| Crystal | Symmetry | System | Theory | Result |
|---|---|---|---|---|
| C7H9NO2S | P1 | at 2 GPa | HSE06+D3 | theoretical band gap 4.97 eV |
| CoAlGe | P4/nmm | - | r2SCAN | density of states within about 0.2 eV of the Fermi level 0.321 states/eV per atom; spin polarisation near the Fermi level 19.12 %; largest spin moment on one atom 0.660 μB |
| Y2Ga4ScAlN8 | Amm2 | -3% [001] uniaxial strain, lateral dimensions fixed | HSE06 | theoretical smallest direct gap 3.104 eV; median energy of the optical transitions 7.808 eV |
| KTlBiH | P3m1 | - | HSE06 | formation energy -0.11 eV per atom |